Simulation summary

Calculations on Sb substituting for Te (next to 3 In, 2 Pb and 1 Th) in ThIn2PbTe4 (P2/m) (1 in 16) with HSE06 (remark: doubtful: it includes the strain energy of another functional's geometry) yield an energy of substitution of 1.3 eV.
With HSE06, we obtain for the Se_Sb defect in monoclinic Ga3NPSb (No. 5) (site fraction 1/5) an energy of substitution of -1.4 eV.